According to RPBE, the (010) Ce<sub>3</sub>Ge<sub>2</sub>Si surface (space group Cmcm) has an adsorption energy of N by RPBE of -1.02 eV.